At the PET-OMAD-S (machine-learned potential) level, Ga4Zn3Mg2 (110) (Fmmm) (4.4 Å film) (remark: doubtful: the cells may differ in a second way, such as a distortion that only some of them made, so their differences needn't come from the stated change) shows a surface energy of 0.7 J m-2.
At the r²SCAN level, Ta2TiC2 (110) (C2/c) (13.3 Å film) shows a surface energy of 3.5 J m-2.
According to HSE, Mo4WTa5 (110) (P4/mmm) (4.5 Å film) (remark: doubtful: it includes the strain energy of another functional's geometry) has a surface energy of 3.1 J m-2.
According to LDA, In2VZr3C2 (11-20) (P3m1) (4.9 Å film) (remark: doubtful: it includes the strain energy of another functional's geometry) has a surface energy of 2.1 J m-2.
At the GGA-PBEsol level, CoSb2-type rhodium diphosphide (100) (5.3 Å film) shows a surface energy of 1.3 J m-2.
At the PET-MAD-S 1.6 (machine-learned potential) level, the (100) surface of WMoC (Pca21) (6.0 Å film) shows a surface energy of 3.3 J m-2.
According to SCAN, PbHgO3 (11-20) (R-3) (5.8 Å film) (remark: doubtful: it includes the strain energy of another functional's geometry) has a surface energy of 0.7 J m-2.
According to HSE, ZnFrI3 (110) (Cmc2_1) (14.5 Å film) has a surface energy of 0.1 J m-2.
At the WC level, AgBa2LiP2 (11-20) (P-6m2) (4.4 Å film) (remark: doubtful: it includes the strain energy of another functional's geometry) shows a surface energy of 0.6 J m-2.
According to SevenNet-l3i5 (machine-learned potential), AlAu6La2 (11-20) (P-3m1) (6.3 Å film) has a surface energy of 0.7 J m-2.
According to r2SCAN+D3(BJ)-ATM, TiNa2TeO6 (11-20) (R-3) (10.8 Å film) has a surface energy of 1.3 J m-2.
According to PET-MAD-S 1.6 (machine-learned potential), SrBa2S3 (100) (Immm) (11.0 Å film) has a surface energy of 0.8 J m-2.
At the r2SCAN+SOC level, L12 AgPd3 (111) (6.8 Å film) (remark: doubtful: it includes the strain energy of another functional's geometry) shows a surface energy of 1.4 J m-2.
According to PBEsol+D3(BJ), Bi2Ba4O (100) (I4mm) (13.0 Å film) (remark: doubtful: it includes the strain energy of another functional's geometry) has a surface energy of 0.9 J m-2.
At the r²SCAN level, the (11-20) surface of Hf6CN2 (P-31m) (5.6 Å film) shows a surface energy of 2.7 J m-2.
At the LDA level, Ni4Co3Fe2 (100) (C2/m) (10.0 Å film) (remark: doubtful: it includes the strain energy of another functional's geometry) shows a surface energy of 3.1 J m-2.
At the EAM (force field) level, PdCo3Ti4 (11-20) (R-3m) (6.3 Å film) shows a surface energy of 1.6 J m-2.
At the HSE level, the (11-20) surface of TaTi2C3 (P-3m1) (9.2 Å film) (remark: doubtful: it includes the strain energy of another functional's geometry) shows a surface energy of 4.0 J m-2.
At the PET-MAD-S 1.6 (machine-learned potential) level, Ag5Pd6Mg (010) (Cmmm) (18.0 Å film) shows a surface energy of 1.3 J m-2.
At the N12 level, the (100) surface of Pt7AlGe2 (I4/mmm) (7.9 Å film) (remark: doubtful: it includes the strain energy of another functional's geometry) shows a surface energy of 1.5 J m-2.
According to HSE, AgAuZr2 (110) (P4mm) (7.4 Å film) (remark: doubtful: it includes the strain energy of another functional's geometry) has a surface energy of 1.6 J m-2.
As measured, MgO (Fm-3m) has a mean surface energy of 1.2 J/m² (approximate). According to r²SCAN, the (11-20) face of MgO (magnesium monoxide) (P6_3mc) (4.9 Å film) has a surface energy of 1.5 J m-2.
According to MACE-MPA-0 (machine-learned potential), InRh5Sc4 (110) (P4/mmm) (9.1 Å film) has a surface energy of 1.4 J m-2.
At the MACE-MPA-0 (machine-learned potential) level, AlTiN2 (11-20) (R-3m) (8.7 Å film) shows a surface energy of 2.2 J m-2.
At the r²SCAN level, the (100) surface of GaAl2As3 (Pmn21) (4.0 Å film) shows a surface energy of 0.6 J m-2.
According to LAK, InLiK2As2 (110) (Cmce) (9.9 Å film) (remark: doubtful: it includes the strain energy of another functional's geometry) has a surface energy of 0.5 J m-2.
At the HSE level, Sn6AuPd3 (11-20) (R-3m) (6.6 Å film) (remark: doubtful: it includes the strain energy of another functional's geometry) shows a surface energy of 0.7 J m-2.
At the CHGNet 0.3.0 (machine-learned potential) level, FePdOTe (100) (P4/nmm) (7.7 Å film) shows a surface energy of 0.4 J m-2.
According to r²SCAN, Ni2YMgSi2 (11-20) (P-3m1) (4.0 Å film) has a surface energy of 1.5 J m-2.
According to SOGGA, the (001) surface of Ag2S (P212121) (10.6 Å film) (remark: doubtful: it includes the strain energy of another functional's geometry) has a surface energy of 0.5 J m-2.
According to GGA-PBEsol, the (001) surface of AgAuTe (C2/m) (5.6 Å film) has a surface energy of 0.4 J m-2.
At the PET-OMAD-S (machine-learned potential) level, RuTaGe (11-20) (P-6m2) (6.4 Å film) shows a surface energy of 2.3 J m-2.